DFT results

Ag6Y5La in Cmmm, no. 65 was studied in r²SCAN, where its energy of formation equals -0.3 eV per atom.

Within r²SCAN+rVV10, Bi2SrAs2 in R-3m, no. 166 is found to have an energy of formation of -0.4 eV per atom.

Within r²SCAN, Mn2PdN in R-3m is found to have an energy of formation of -0.5 eV per atom.

W2Mn3Si in R-3m was studied in r²SCAN, where its energy of formation equals -0.1 eV per atom.

Within r²SCAN, Ag4Mg2ScLa in R-3m, no. 166 is found to have an energy of formation of -0.2 eV per atom.

Al4Ag3MgLa2 in P-4m2, no. 115 was studied in r²SCAN, where its energy of formation equals -0.4 eV per atom.

Within r²SCAN, La2CuSn6 in Amm2 is found to have an energy of formation of -0.5 eV per atom.

Within r²SCAN, Ho7Rh3 in P63mc is found to have an energy of formation of -0.7 eV per atom.

Within r²SCAN, ordered Ba0.75Ca0.25Zn2 in P3m1, no. 156 is found to have an energy of formation of -0.2 eV per atom.

In2Pt3Pd3 in Pmmm, no. 47 was studied in r²SCAN, where its energy of formation equals -0.5 eV per atom.

Within r²SCAN, Al7Ni2Sr3 in R-3m, no. 166 is found to have an energy of formation of -0.3 eV per atom.

Within r²SCAN+U+rVV10, Cu2Cs3Cl7 in Ccce, no. 68 is found to have an energy of formation of -1.6 eV per atom.

Within r²SCAN, Sc2Ir2Ga3Ge in Cm is found to have an energy of formation of -0.8 eV per atom.

TlAg5Te4 in Immm was studied in r²SCAN+rVV10, where its energy of formation equals -0.1 eV per atom.

Sr6Sn2N in P-3m1 was studied in r²SCAN, where its energy of formation equals -0.7 eV per atom.

ZnLaSi in Pmmm, no. 47 was studied in r²SCAN, where its energy of formation equals -0.7 eV per atom.

Within r²SCAN+U, LiNbO3-type NiPbO3 is found to have an energy of formation of -1.1 eV per atom.

Tl2PaBr6 in P21/c was studied in r²SCAN+rVV10, where its energy of formation equals -1.4 eV per atom.

Within r²SCAN, Au5Cu2Sr4 in P2/m, no. 10 is found to have an energy of formation of -0.6 eV per atom.

Within r²SCAN+rVV10, ZrTl2I4Br2 in C2/m, no. 12 is found to have an energy of formation of -1.1 eV per atom.

Within r²SCAN+rVV10, PdFr2H4 in P42/mnm, no. 136 is found to have an energy of formation of -0.3 eV per atom.

Within r²SCAN+rVV10, URbSe2F in P21/m, no. 11 is found to have an energy of formation of -2.2 eV per atom.

V2TlS4 in Imm2, no. 44 was studied in r²SCAN, where its energy of formation equals -1.0 eV per atom.

Pu2CdK3O9 in Cm, no. 8 was studied in r²SCAN+U, where its energy of formation equals -2.2 eV per atom.

Within r²SCAN, CeHO in R-3m, no. 166 is found to have an energy of formation of -2.4 eV per atom.

InCu2Pt9 in P4/mmm, no. 123 was studied in r²SCAN, where its energy of formation equals -0.2 eV per atom.

Within r²SCAN+rVV10, Tl2MgC2O6 in R-3, no. 148 is found to have an energy of formation of -1.7 eV per atom.

Within r²SCAN, Sn7Co2Ca6 in C2/m, no. 12 is found to have an energy of formation of -0.5 eV per atom.

Sr3Sb4S9 in Pna21, no. 33 was studied in r²SCAN+rVV10, where its energy of formation equals -1.2 eV per atom.

Ag2MgSc in Fm-3m, no. 225 was studied in r²SCAN, where its energy of formation equals -0.3 eV per atom.

Within r²SCAN, AuPd2Ca8 in Cm, no. 8 is found to have an energy of formation of -0.4 eV per atom.

Within r²SCAN+rVV10, C5H9N3O2 in P21/c, no. 14 is found to have an energy of formation of -0.3 eV per atom.